Simulation summary

According to HSE06@PBE, the (100) surface of ZrSiO4 (I-4m2) (3.8 Å film) has an electron affinity of 3.06 eV.